Simulation summary

PbCdSnTeSe2 (Cm) | DFT-PBE (remark: doubtful: it includes the strain energy of another functional's geometry) | excess enthalpy over a mechanical mixture of Cm PbCdSnTe3 and Cm PbCdSnSe3: 9.282 meV atom⁻¹